Computed values

Compound; System; Method; Remark; Reaction energy from separated reactants to separated products [eV]
N3≡Ga• dangling bond near the SiO₂/GaN polar-face interfaces; 0.7 Å into the GaN from interface 1, the Ga face, (0001), of GaN against SiO2, total charge 0, reaction: Ga• + HF → Ga-F + H; r²SCAN+rVV10; "one path at one site in one model; not checked against measurements"; 0.50